Simulation summary

Within r²SCAN, CaCuAs2O7 (P21/c) is found to have an enthalpy of formation of -1.7 eV atom⁻¹.
Within r²SCAN, YAu8Zn2 (C2/m, #12) is found to have an enthalpy of formation of -0.4 eV atom⁻¹.
LaCoRuGa2 (I-4m2, #119) was studied in r²SCAN, where its enthalpy of formation equals -0.4 eV atom⁻¹.
La3Rh4Ge4 (I-43m, #217) was studied in r²SCAN, where its enthalpy of formation equals -0.9 eV atom⁻¹.
Within r²SCAN, Sc11Co4Al9 (Cmmm, #65) is found to have an enthalpy of formation of -0.5 eV atom⁻¹.
Within r²SCAN, K2Cu3P4O12F4 (P21/c, #14) is found to have an enthalpy of formation of -2.2 eV atom⁻¹.
Within r²SCAN, SrO (P63/mmc, #194) is found to have an enthalpy of formation of -2.9 eV atom⁻¹. As measured, SrO (NaCl type, Fm-3m) has a formation enthalpy of -592 kJ/mol (298 K).
Within r²SCAN, HfCr6Ga6 (Imm2, #44) is found to have an enthalpy of formation of -0.1 eV atom⁻¹.
Within r²SCAN, YAu2Al4 (Pnma, #62) is found to have an enthalpy of formation of -0.6 eV atom⁻¹.
K2SnTa6Br18 (R-3, #148) was studied in r2SCAN+rVV10, where its enthalpy of formation equals -1.2 eV atom⁻¹.
Sc8In (I4/mmm, #139) was studied in r²SCAN, where its enthalpy of formation equals -0.1 eV atom⁻¹.
Within r²SCAN, SrRuZn2Ga (P4/mmm) is found to have an enthalpy of formation of -0.3 eV atom⁻¹.
Nb6Cr7 (R-3m, #166) was studied in r²SCAN, where its enthalpy of formation equals 0.2 eV atom⁻¹.
HfPtAu (I4mm, #107) was studied in r²SCAN, where its enthalpy of formation equals -1.0 eV atom⁻¹.
Within r²SCAN, Pd2RhSn (I-4m2, #119) is found to have an enthalpy of formation of -0.4 eV atom⁻¹.
Within r2SCAN+rVV10, NaCa2AcS4 (P2/m) is found to have an enthalpy of formation of -2.3 eV atom⁻¹.
C9H14N4O (P-1, #2) was studied in r2SCAN+rVV10, where its enthalpy of formation equals -0.1 eV atom⁻¹.
Cu2ZrTe2Se (C2/m) was studied in r²SCAN, where its enthalpy of formation equals -0.7 eV atom⁻¹.
Within r2SCAN+U, Pb2Mn3(HPO4)2(PO4)2 (P21/c, #14) is found to have an enthalpy of formation of -2.2 eV atom⁻¹.
Within r²SCAN, BiMgF5 (P21/c, #14) is found to have an enthalpy of formation of -3.1 eV atom⁻¹.
Within r²SCAN, VFeRhPt (Pmmm) is found to have an enthalpy of formation of -0.5 eV atom⁻¹.
delta-ZnAu2(CN)4 (C2/c) was studied in r²SCAN, where its enthalpy of formation equals 0.2 eV atom⁻¹.
Within r2SCAN+rVV10, C6H18MnN4Se3Sn (P-1, #2) is found to have an enthalpy of formation of -0.3 eV atom⁻¹.
Within r2SCAN+rVV10, NaBaBi (P-62m, #189) is found to have an enthalpy of formation of -1.0 eV atom⁻¹.
YRh2P (Cmcm, #63) was studied in r²SCAN, where its enthalpy of formation equals -1.2 eV atom⁻¹.
KHg(HF2)F4 (P-1, #2) was studied in r²SCAN, where its enthalpy of formation equals -1.7 eV atom⁻¹.
Within r²SCAN, Pt9Cu2Zn (P4/mmm, #123) is found to have an enthalpy of formation of -0.2 eV atom⁻¹.
Ta7Co6 (R-3m) was studied in r²SCAN, where its enthalpy of formation equals -0.1 eV atom⁻¹.
Fr4Pa3O10 (I4/mmm, #139) was studied in r²SCAN, where its enthalpy of formation equals -3.0 eV atom⁻¹.
Within r²SCAN, La3Pt2Si4 (C2/m, #12) is found to have an enthalpy of formation of -1.1 eV atom⁻¹.
ScSe2S (Cmcm) was studied in r2SCAN+rVV10, where its enthalpy of formation equals -1.2 eV atom⁻¹.
MnGaNbO6 (P42nm) was studied in r2SCAN+U, where its enthalpy of formation equals -2.4 eV atom⁻¹.